Calculated properties

Within BEEF-vdW on rescaled rev-vdW-DF2 geometries, Pd substituted for one Ta atom 3.3 Å beneath the N-terminated (10-11) surface of ε-TaN (remark: the same calculation in rev-vdW-DF2 missed its lab check on pure metals) is found to have a formation energy of substitutional Pd on the Ta site (referenced to the elemental solids) of 3.56 eV.
O-deficient, Gd-doped monoclinic HfO2 (P21/c), 12.5% of cation sites holding Gd and 3.12% of O sites empty for charge neutrality (lattice-matched to the polar phase's (111) plane under +2% biaxial strain, own minimum-energy orientation, cation disorder from a single Hf28Gd4O62 SQS) was studied in HSE06 on r2SCAN+rVV10 geometries (remark: not checked against measurements), where its energy relative to the polar orthorhombic Pca2_1 film equals 18.1 meV per formula unit.
the reaction of Rh(NH2)F5 with NH3 to form Rh(NH2)2F4 and HF in the gas phase was studied in ωB97X-D3(BJ) (remark: spin-contaminated), where its entropy of reaction at 298 K and 1 bar equals -5.9 J/(mol K) and its vibrational zero-point term in ΔrH equals -6.9 kJ mol⁻¹.
Within r2SCAN meta-GGA, Sn diffusion in bulk Ir (remark: this method missed its lab check) is found to have an energy barrier for migration of the pair formed by Sn on an Ir site and an Ir vacancy of 2.67 eV.
A Zn atom (bonded to 4 O; 3.70 Å from the defect) at an O vacancy with one H 2.5 Å away (charge -1; as H on metal; the missing O was bonded to 1 Ga and 2 Zn; the metals nearest to the vacant site are Zn at 1.3 Å, Ga at 1.7 Å, Ga at 2.8 Å, Zn at 2.9 Å and Zn at 3.4 Å) in amorphous InGaZnO_x (In/Ga/Zn molar ratio 1/3/6) was studied in HSE06 on r2SCAN geometries (remark: such values missed their lab check; a learned potential made the glass; metals trap two of the electrons, and in HSE06 such forms are almost never as stable as charge +1), where its zinc-67 quadrupolar coupling C_Q equals 32.2 MHz.
The Li_i–Cd_Ga center in wurtzite GaN (P63mc, No. 186) (charge +1, spin 1/2, about Cs symmetry, nucleus: N with 3 Ga at 1.94 to 1.95 Å and 1 Cd at 2.19 Å, with the most spin) was studied in r2SCAN on HSE06 geometries, where its quadrupolar coupling constant CQ for nitrogen-14 equals 1.42 MHz and its net unpaired spin inside the atomic Voronoi polyhedron equals 0.276 electrons.
Within harmonic transition-state theory on rev-vdW-DF2, the reaction Ru(Me-amd)2(CO)2* → Ru(Me-amd)2(CO)* + CO* on Ru(0001) (Me-amd: N,N'-dimethylacetamidinate) (remark: this method missed its lab check on barriers; the barrier may be far too high, as the path may not begin at the reactant's lowest pose) is found to have a log10(kf/s⁻¹) at 200 °C of 10.2, a log10(kf/s⁻¹) at 300 °C of 10.6, a log10(kf/s⁻¹) at 400 °C of 10.9 and a log10 of the reverse rate constant in s⁻¹ at 300 °C, per site at unit coverages of 7.5.
An O atom (bonded to 3 In; 3.18 Å from the defect) at an O vacancy (charge 0; the missing O was bonded to 2 Ga and 1 Zn; nearest metals Ga at 1.3 Å, Zn at 1.9 Å, Ga at 2.7 Å, Zn at 2.8 Å and In at 3.4 Å) in amorphous In-Ga-Zn oxide (In:Ga:Zn = 2:1:2) was studied in HSE06 on r2SCAN geometries (remark: such values missed their lab check; a learned potential made the glass; includes a lasting rearrangement of the glass), where its ¹⁷O quadrupole coupling C_Q (eQV_zz/h) equals 4.85 MHz.
An N atom (bonded to 4 Ga at 1.87 to 1.97 Å; 3.1 Å from the defect's centre; 1.7 Å into the GaN from the interface at the Ga face (0001) of GaN) at an N vacancy with added F (charge +2; 1.3 Å into the GaN from the interface at the Ga face (0001) of GaN) in a stack of Al2O3 on (0001) GaN was studied in PBEsol ΔSCF on HSE06 geometries (remark: atoms' shifts narrowly missed their lab check; one small model of the interface; the glass has partly ordered), where its N 1s XPS chemical shift relative to the average binding energy inside defect-free GaN equals 0.83 eV, its initial-state N 1s CLS vs. the mean line of the defect-free GaN interior equals 0.69 eV and its ΔEB(N 1s), final-state component, referred to the average line inside the GaN in the defect-free structure equals 0.14 eV.
N$_{2}$H$_{4}$(ads) → 2 NH$_{2}$(ads) on Rh(211) with 5.6 preadsorbed Cl atoms per nm² (surface cell area 1.07 nm²) was studied in harmonic transition-state theory on optB88-vdW//rev-vdW-DF2 (remark: the same calculation in rev-vdW-DF2 missed its lab check on clean surfaces' barriers; any barrier to entering the layer is left out), where its log10(sr) at 300 °C, with sr the reactive sticking coefficient without blocking by the layer equals 0.0.
2L AlS with parallel GaSe-type layers, sliding AbbA BccB → AbbA CaaC (bottom-up stacking notation, uppercase anions) was studied in r2SCAN+rVV10 (remark: this method missed its lab check), where its width of a shear stacking boundary according to the Frenkel-Kontorova model equals 4.75 nm.
gaseous Zr(OH)F3 was studied in ωB97X-D3(BJ), where its total dipole moment equals 2.70 D.
gaseous PH2(tBu) (name: (tert-butyl)phosphine) was studied in binary-encounter-Bethe (BEB) theory on G0W0 levels//ωB97X-D3(BJ) (remark: not checked against measurements), where its E(σ_max) for electron-impact ionization equals 68 eV.
Al(CH3)2Cl adsorbed on Al-terminated θ-CuAl2(001) precovered with 3.8 (Cp) per nm² (1.83 nm² surface supercell) was studied in rev-vdW-DF2 (remark: this method missed its lab check on clean surfaces; the surface itself rearranges; an adsorbed state may be short-lived; the search may have missed a lower arrangement of the layer; the clean surface's cell may differ in width; it binds differently on the clean surface), where its ΔE_ads relative to the clean surface (positive = weaker adsorption) equals 0.44 eV.
Within DD-PBE0 on HSE06 geometries, F on O's site next to Ti on Ga's site in beta-Ga2O3 (C2/m) (charge +1, spin 1/2, on the O site with 3 Ga at a mean 1.91 Å and the Ga site with 6 O at a mean 2.00 Å, about C1 symmetry, nucleus: Ga with 6 O at 1.93 to 2.09 Å, 3.03 Å from the atom with the most spin) (remark: the isotropic part lacks core polarization) is found to have an isotropic hf interaction constant a of ⁶⁹Ga of 127 MHz and a Ga-69 dipolar hyperfine constant A_dip (A∥ = A_iso + 2A_dip) of 1.57 MHz.
a single Ti atom adsorbed at an A-type, square-microfaceted step of Zr(0001) was studied in DFT (PBEsol) (remark: the same calculation in r2SCAN+rVV10 missed its lab check on barriers; functionals disagree on its spin), where its edge-diffusion activation barrier at the lower step edge (hop mechanism) equals 0.401 eV, its activation energy for hopping down over the step edge, starting at the upper edge equals 0.351 eV and its step-edge exchange barrier for downward transport, referenced to the adatom at the upper edge equals 0.318 eV.